Calculated properties

formula, symmetry, method, magnetic moment [μB per atom]
Ba2SrRuS6, No. 87, HSE, 0.00
MoGaF6, Fm-3m, GGA-PBEsol, 0.38
LiCr2IO6, R3, BEEF-vdW, 0.00
Ta2VSnSe8, No. 156, DFT-LDA, 0.09